First-principles data

1. gas-phase dissociative electron attachment e⁻ + HNEt2 → CH3CH2NHCH2 + CH3⁻, parent molecule: diethylamine: r2SCAN-D4//ωB97X-D3(BJ) (remark: not checked against measurements) thermochemical threshold energy at 0 K 3.24 eV
2. diamond cubic silicon (Fd-3m, #227), defect pair of boron at a substitutional site and aluminum at a substitutional site, charge -1, spin 1/2, about C3v symmetry, nucleus: Si with 4 Si at 2.36 to 2.40 Å, 3.61 Å from the atom with the most spin, mean of 3 alike: r2SCAN on HSE06 geometries (remark: probably depends on the cell's size; the isotropic part lacks core polarization) isotropic ²⁹Si hyperfine coupling a -22.6 MHz, axial ²⁹Si hyperfine coupling b (A∥ = a + 2b) -5.91 MHz
3. non-crystalline In–Ga–Zn oxide with [In]:[Ga]:[Zn] = 4:1:1, In atom (bonded to 5 O at 2.06 to 2.22 Å), defect-free quenched configuration #3: HSE06 on r2SCAN geometries (remark: such values missed their lab check, which had only other elements; a learned potential made the glass) quadrupole coupling C_Q of ¹¹⁵In -168 MHz
4. amorphous Ta2O5 layer between (001)-oriented TiN electrodes with an additional 5.2 oxygen atoms per square nanometre, O atom (bonded to 2 Ta at 1.92 to 2.08 Å and 1 Ti at 2.59 Å; 2.4 Å into the amorphous Ta2O5 from the electrode's outer plane) in a stack: PBEsol ΔSCF on r2SCAN geometries (remark: atoms' shifts narrowly missed their lab check; one small model of the interface; the shift's zero is unsure by a few tenths of an eV) core-level O 1s binding-energy shift (relative to the mean line 3 to 5.5 Å from the metal in the amorphous Ta2O5) 0.11 eV, initial-state part of the O 1s shift (relative to the mean line 3 to 5.5 Å from the metal in the amorphous Ta2O5) 0.31 eV, final-state (screening) part of the O 1s shift (relative to the mean line 3 to 5.5 Å from the metal in the amorphous Ta2O5) -0.20 eV
5. a-InGaZnO4 at a low density of 4.75 g/cm³, In atom (with a share of the trapped electrons; neighbours O at 2.10, 2.14, 2.33 and 2.48 Å; nearest metal Zn at 2.66 Å; 2.98 Å from the defect) at interstitial H (charge -1; as a hydroxyl; nearest metals Zn at 2.5 Å, In at 2.6 Å, Zn at 2.6 Å, In at 3.0 Å and Zn at 3.0 Å): r2SCAN meta-GGA (remark: such values missed their lab check, which had only other elements; a learned potential made the glass; it may ionize in a larger cell; metals trap two of the electrons, and in HSE06 such forms are almost never as stable as charge +1) quadrupole coupling C_Q of ¹¹⁵In -323 MHz, field-gradient asymmetry η 0.62
6. OH-terminated amorphous HfO2 (6.7 OH nm⁻²), reaction O-H* + Hf(MeCp)2Me(OMe) → O-Hf(MeCp)2Me* + MeOH (Hf(MeCp)2Me(OMe) = methoxo(methyl)bis(methylcyclopentadienyl)hafnium) at a full inhibitor layer of acetylacetone (enol) (bound by Hacac + OH* → C5H7O2* + H2O; 3.3 per nm²), in-plane cell area 1.19 nm²: r2SCAN+rVV10 (remark: a spectator ligand has slipped on or left its metal; a surface atom is drawn up, over an unknown barrier; an unconfirmed saddle; one patch of a glass that a learned potential made) reacting H-O distance at the transition state (shorter of two) 1.11 Å, reacting H-O distance at the transition state (longer of two) 1.33 Å, reacting Hf-O distance at the transition state (shorter of two) 2.13 Å, reacting Hf-O distance at the transition state (longer of two) 2.25 Å
7. OH-terminated amorphous SiO2 (4.1 OH nm⁻²), tricarbonyl(1,3-cyclohexadiene)ruthenium adsorbed on a full inhibitor layer of bis(dimethylamino)dimethylsilane (bound by SiMe2(NMe2)2 + H* → SiC4H12N* + C2H7N; 2.1 per nm²), in-plane cell area 1.45 nm²: transition-state theory on optB88-vdW//r2SCAN+rVV10 (remark: not checked against measurements; one patch of a glass that a learned potential made; the slab has a lower form; with estimated vibrations) Arrhenius activation energy of molecular desorption (250 °C) 0.88 eV, log10 of the rate constant of molecular desorption in s⁻¹ (150 °C) 7.6, log10 of the rate constant of molecular desorption in s⁻¹ (250 °C) 9.6, log10 of the rate constant of molecular desorption in s⁻¹ (350 °C) 10.9
8. OSiO adsorbate on Ru(10-15): rev-vdW-DF2 shortest bond from adsorbate O to surface Ru 2.14 Å, shortest bond from adsorbate Si to surface Ru 2.43 Å, longest O-Si bond length within the adsorbate 1.66 Å
9. NH3 adsorbed on Rh(111) precovered with 1.3 (Cp) per nm², 1.57 nm² cell: RPBE//rev-vdW-DF2 (remark: the same calculation in rev-vdW-DF2 missed its lab check on clean surfaces; the clean surface's cell may differ in width) change in adsorption energy from the clean surface (positive if weaker) 0.17 eV
10. SiH3 adsorbed on Co/Si-terminated CoSi(100) precovered with 12.8 Si per nm², 1.17 nm² cell: rev-vdW-DF2 shortest bond from adsorbate Si to surface Si 2.35 Å, Si-H bond length within the adsorbate 1.50 Å
11. rock-salt titanium nitride (Fm-3m, #225), substitutional manganese on the titanium site: DFT (PBEsol) (remark: not checked against measurements) isotropic principal value of the elastic dipole (positive if it expands the crystal) -0.6 eV
12. monoclinic (P21/c) Hf0.5Zr0.5O2 with Gd on 3.12% and Ga on 3.12% of cation sites and compensating vacancies on 1.56% of O sites, 0 GPa, Hf15Zr15GdGaO63 quasirandom supercell, single configuration: HSE06 hybrid DFT (remark: not checked against measurements; 4f levels left out) calculated band gap (counting any defect levels) 5.32 eV